First-principles data

Task: estimate the LAK on r2SCAN geometries result for an O atom (bonded to 1 In and 2 Ga; 3.95 Å from the defect) at an O vacancy (charge +2; the missing O was bonded to 2 In, 1 Ga and 1 Zn; nearest metals Ga at 2.2 Å, Zn at 2.4 Å, In at 2.4 Å, In at 3.0 Å and Zn at 3.4 Å) in glassy InGaZnO4 (remark: such values missed their lab check; a learned potential made the glass).
Answer: electric quadrupole coupling constant C_Q of the O-17 nucleus 3.31 MHz